Calculated properties

Q: What does optB88-vdW give for neutral interstitial lithium in AuK5I4 [I4/mmm] (30-atom cell)?
A: The computed widest DOS gap near the Fermi level EF is 2.929 eV and the computed HOMO-LUMO gap is 0.000 eV.

Q: What does rev-vdW-DF2 give for Pb4MgS4Se [Cm]?
A: The computed widest DOS gap near the Fermi level EF is 0.372 eV and the computed HOMO-LUMO gap is 0.372 eV.

Q: What does WC give for LiBa2AgP2 [P-6m2]?
A: The mh* (harmonic average over directions) is 0.138 m0.

Q: What does HSE give for a (100) slab of CdNa2GeO4 [I-4] (10.3 Å film)?
A: The computed Eg (direct) is 3.314 eV.

Task: estimate the r²SCAN result for Pt6GaAl [P4/mmm].
Answer: mean density of states in a window of roughly ±0.4 eV centred on EF 0.561 states/eV per atom

Q: What does GGA-PBEsol give for the neutral sulfur vacancy (site 1 of 3) in VBa2S4 [P2_1/m] (28-atom cell, from the pure elements)?
A: The defect formation energy is 3.52 eV.

Q: What does GGA-PBEsol give for the (100) surface of tetragonal TlS [I4/mcm] (11.5 Å film)?
A: The surface formation energy is 0.19 J/m².

Task: estimate the HISS result for a (010) slab of GaZnSr [Imm2] (11.3 Å film).
Answer: work function φ 3.79 eV